cubic CaB12 (calcium dodecaboride) (Fm-3m, cubic) was studied in DFT (PBE), where its volume equals 8.2 Å³ per atom.

NaYFe2O6 (Pmn21) was studied in r2SCAN+U, where its volume equals 10.5 Å³ per atom.

Within HSE06 hybrid DFT, orthorhombic LiBH4 (lithium borohydride) (Fdd2, orthorhombic) is found to have a volume of 9.4 Å³ per atom.

tetragonal Gd2 Mg1 Se4 (I-42d, tetragonal) was studied in r2SCAN meta-GGA, where its volume equals 28.4 Å³ per atom.

orthorhombic Ca1 Pb2 Tl2 (Cmmm, orthorhombic) was studied in r2SCAN+rVV10, where its volume equals 28.7 Å³ per atom.

tetragonal Si1 Te2 Ti5 (I4/mcm, tetragonal) was studied in r2SCAN meta-GGA, where its volume equals 17.2 Å³ per atom.

Within r2SCAN+U, monoclinic FePO4·H2O (C2/c, monoclinic) is found to have a volume of 9.8 Å³ per atom.

orthorhombic Cs2 Hg1 Sn1 (Cmcm, orthorhombic) was studied in r2SCAN meta-GGA, where its volume equals 47.6 Å³ per atom.

trigonal Al1 C1 Nb1 Zr1 (P-3m1, trigonal) was studied in r2SCAN meta-GGA, where its volume equals 15.9 Å³ per atom.

RbAlSb2 (P42/ncm) was studied in r2SCAN+rVV10, where its volume equals 35.8 Å³ per atom.

C15b YMgNi4 was studied in r2SCAN meta-GGA, where its volume equals 13.9 Å³ per atom.

Cs2TlAgBr6 (Fm-3m) was studied in r2SCAN+rVV10, where its volume equals 33.7 Å³ per atom.